Simulation summary

1. N on Si's site with added H near the SiO2/Si(001) interface, model 2, 3.1 Å on the silicon side of interface no. 1: HISS (remark: one site in one model; shallow levels aren't counted) stable charge across the gap of Si 0.00 e